[LAK + Landauer transport] fcc Cu Σ5 (310)[001] symmetric tilt grain boundary with Al segregant, replacing Cu, 1.24 solute atoms per nm² (remark: the same calculation in r2SCAN missed its lab check on pure metals' clean boundaries; may not be converged): specific resistance added to the clean boundary's = -0.014 fΩ m², specific resistance = 0.142 fΩ m², mean electron reflection probability = 14.0 %, Landauer conductance per area = 0.9825 ×10¹⁵ S/m²
[PBEsol + Landauer transport] P at the [11̄0]-tilt Σ3 (111) symmetric grain boundary in bcc Mo, at interstitial sites, 1.45 atoms nm⁻² of solute (remark: the same calculation in r2SCAN missed its lab check on pure metals' clean boundaries; may not be converged): specific resistance added to the clean boundary's = 0.027 fΩ m², specific resistance = 0.799 fΩ m², mean electron reflection probability = 50.0 %, Landauer conductance per area = 0.6262 ×10¹⁵ S/m²
[LAK + Landauer transport] RuAl (CsCl structure) Σ3 (112)[11̄0] STGB containing Sn substituted for Ru, solute coverage 4.59 atoms/nm² (remark: the same calculation in r2SCAN missed its lab check on pure metals' clean boundaries; the solute changed the boundary's structure; may not be converged): specific resistance added to the clean boundary's = 1.15 fΩ m², specific resistance = 1.84 fΩ m², mean electron reflection probability = 71.5 %, Landauer conductance per area = 0.3881 ×10¹⁵ S/m²
[r²SCAN + Landauer transport] Si at the Σ11 [11̄0] symmetric tilt grain boundary with (113) boundary plane in fcc Rh, replacing Rh, 2.78 solute atoms per nm² (remark: this method missed its lab check on pure metals' clean boundaries; may not be converged): specific resistance added to the clean boundary's = 0.139 fΩ m², specific resistance = 0.333 fΩ m², mean electron reflection probability = 44.0 %, Landauer conductance per area = 1.322 ×10¹⁵ S/m²
[LAK + Landauer transport] F_i at the asymmetric 70° GB (10 6̄ 4̄ 1)/(8 6̄ 2̄ 9̄), hcp Ru, site ranked 26 of 79 by stability with a machine-learned interatomic potential (1 = most stable), 0.99 solute atoms/nm² (remark: the same calculation in r2SCAN missed its lab check on pure metals' clean boundaries; it moved off that site as it relaxed): specific resistance added to the clean boundary's = 0.098 fΩ m², specific resistance = 0.864 fΩ m², mean electron reflection probability (incident from the (10 -6 -4 1) grain) = 55.0 %, mean electron reflection probability (incident from the (8 -6 -2 -9) grain) = 60.4 %, Landauer conductance per area = 0.6682 ×10¹⁵ S/m²
[LAK + Landauer transport] Cl substituting for Ti at the (113) twin boundary in C54 TiSi2, 1.4 solute atoms per nm², with a the shortest axis and c the longest (remark: the same calculation in r2SCAN missed its lab check on pure metals' clean boundaries; may not be converged): specific resistance added to the clean boundary's = 0.59 fΩ m², specific resistance = 2.25 fΩ m², mean electron reflection probability = 57.7 %, Landauer conductance per area = 0.2561 ×10¹⁵ S/m²
[r²SCAN + Landauer transport] Cl substituting for Al at the Σ5 (310)[001] symmetric tilt grain boundary in L12 Al3Sc, 0.95 solute atoms per nm² (remark: this method missed its lab check on pure metals' clean boundaries; may not be converged): specific resistance added to the clean boundary's = -0.020 fΩ m², specific resistance = 1.78 fΩ m², mean electron reflection probability = 50.7 %, Landauer conductance per area = 0.2856 ×10¹⁵ S/m²
[r²SCAN + Landauer transport] fcc Ir Σ5 (210)[001] symmetric tilt grain boundary with Ta segregant, replacing Ir, 1.21 solute atoms per nm² (remark: this method missed its lab check on pure metals' clean boundaries; may not be converged): specific resistance added to the clean boundary's = 0.077 fΩ m², specific resistance = 0.533 fΩ m², mean electron reflection probability = 52.2 %, Landauer conductance per area = 0.9805 ×10¹⁵ S/m²